DFT results

* reaction Sc(N(CH3)2)3(g) + 3 Al(C2H5)3(g) → Al3Sc(s) + 3 CH3NCH2(g) + 9 C2H4(g) + 6 H2(g): r²SCAN+rVV10//rev-vdW-DF2 (remark: this method missed its lab check, putting depositions too far uphill) electronic reaction energy 11.88 eV, reaction free energy with each gas at 1 bar (200 °C) 1.52 eV, reaction free energy with each gas at 1 bar (300 °C) -0.28 eV, reaction free energy with each gas at 1 bar (400 °C) -2.07 eV